bare Cu(111) surface, reaction Ta(NMe2)5 → C10H29N5Ta* + H* (by C-H scission; Ta(NMe2)5 = pentakis(dimethylamido)tantalum) at a full inhibitor layer of acetic acid (bound by AcOH → C2H3O2* + ½ H2; 6.7 per nm²), lateral cell area 1.48 nm², under 10 Pa of gas by transition-state theory on r²SCAN+rVV10 (remark: not checked against measurements; a higher saddle may lie on the way; the inhibitors move aside, over an unknown barrier; with estimated vibrations) → activation energy for reaction out of the adsorbed state from the Arrhenius equation at 250 °C 2.54 eV, log₁₀ of the Arrhenius prefactor for the surface reaction starting from the adsorbed state, in s⁻¹, at 250 °C 14.1, log10 of the surface reaction rate constant relative to the adsorbed state, k in s⁻¹, T = 250 °C -10.3, log10 of the reactive sticking coefficient at 250 °C -25.3